Simulation summary

Q: What does r²SCAN give for triclinic copper tungstate?
A: The calculated density is 7.74 g/cc, the energy above the convex hull of competing phases is 4 meV/atom and the cohesive energy (E_coh) is 5.67 eV per atom.
As measured, CuWO4 (P-1) has a density of 7.5 g/cm³ (298 K).

Q: What does r²SCAN give for Y3Cu3Sb4 (I-43d)?
A: The calculated density is 7.14 g/cc, the energy above the convex hull of competing phases is 9 meV/atom and the cohesive energy (E_coh) is 4.25 eV per atom.